Calculated properties

HSE06 gives the Al4BaO7(1 0 0) surface in Pmn21 (BaO termination above Al, from the bulk band edges) an ionization potential of 6.62 eV.
r2SCAN predicts that the AlGeO3(10-10) surface in P-31m (AlO2 termination above Ge2O2, from the bulk band edges) has an ionization potential of 6.94 eV.
HSE06 predicts that the O2RbYb(10-14) surface in R-3m (O termination above RbYb, from the bulk band edges) has an ionization potential of 4.34 eV.
HSE06 gives the (100) surface of LaZnSbO in P4/nmm (ending in LaZnSbO over LaZnSbO, from the bulk band edges) an ionization potential of 3.48 eV.
HSE06 gives the La2O2Pt(1 0 1) surface in I4/mmm (La termination above O, from the bulk band edges) an ionization potential of 2.71 eV.
HSE06 predicts that the AgLi2Sb(1 1 0) surface in F-43m (AgLi2Sb termination above AgLi2Sb, from the bulk band edges) has an ionization potential of 3.83 eV.
HSE06 gives the corundum-type indium sesquioxide(10-11) surface in R-3c (O termination above In, from the bulk band edges) an ionization potential of 7.96 eV. Measurements on In2O3 (Ia-3) find an ionisation energy of 8.15 eV.
r2SCAN gives the InS6Tb3(0 1 0) surface in Pnnm (half a plane of In termination above S, from the bulk band edges) (remark: 4f levels left out) an ionization potential of 6.40 eV.
HSE06 gives the (1 1 0) surface plane of potassium tetrabromoplatinate (K2PtBr4) in P4/mmm (half a plane of K termination above Br, from the bulk band edges) an ionization potential of 5.28 eV.
r2SCAN gives the O4Se4TiY4(0 0 1) surface in C2/m (Se termination above Ti, from the bulk band edges) an ionization potential of 6.18 eV.
HSE06 gives the ordered Cd0.8Zn0.2Se(11-20) surface in R3m (Cd4ZnSe5 termination above Cd4ZnSe5, from the bulk band edges) an ionization potential of 6.20 eV.
HSE06 gives the Ba2F6Pd(1 0 0) surface in Cmce (half a plane of Pd termination above 2 F, from the bulk band edges) an ionization potential of 8.38 eV.
r2SCAN predicts that the La3NbO7(1 1 0) surface in Cmcm (half a plane of O termination above 3 O, from the bulk band edges) has an ionization potential of 6.29 eV.
HSE06 gives the BaCuS3Sc(1 0 0) surface in Cmcm (BaCuS3Sc termination above BaCuS3Sc, from the bulk band edges) an ionization potential of 4.52 eV.
r2SCAN+rVV10 gives the BiCsGeS4(0 0 1) surface in P21/c (Cs termination above S, from the bulk band edges) an ionization potential of 3.99 eV.
HSE06 predicts that the stannite-type copper iron tin selenide(1 0 1) surface (half a plane of Sn termination above Se, from the bulk band edges) has an ionization potential of 5.72 eV.
r2SCAN predicts that the ZrCuSiAs-type AsLaMnO(1 0 0) surface (AsLaMnO termination above AsLaMnO, from the bulk band edges) has an ionization potential of 3.64 eV.
r2SCAN gives the (110) surface of Ca2CuF8 in C2/m (ending in F over Cu, from the bulk band edges) (remark: The electron affinity lies outside the usual range, so it may be wrong) an ionization potential of 10.20 eV.
r2SCAN+rVV10 predicts that the AgCuGaInTe4(1 0 1) surface in I-4 (Ag termination above Te, from the bulk band edges) has an ionization potential of 4.88 eV.
r2SCAN+U gives the BaFe2O8P2(0 0 1) surface in P1 (half a plane of Ba termination above O, P and 2 O, from the bulk band edges) an ionization potential of 3.79 eV.
HSE06 gives the Bi4GeTe7(0001) surface in P-3m1 (Te termination above Bi, Te and Bi, from the bulk band edges) an ionization potential of 5.22 eV.
r2SCAN+U predicts that the Ni4O5Zn(1 0 5) surface in Immm (Ni4O5Zn termination above Ni4O5Zn, from the bulk band edges) has an ionization potential of 5.06 eV.
HSE06 predicts that the O3RhY(1 0 0) surface in Pnma (2 O termination above Y, from the bulk band edges) has an ionization potential of 5.67 eV.
r2SCAN predicts that the (1 0 0) surface plane of dibarium trisilicate (Ba2Si3O8) in P21/c (O termination above Ba, from the bulk band edges) has an ionization potential of 6.39 eV.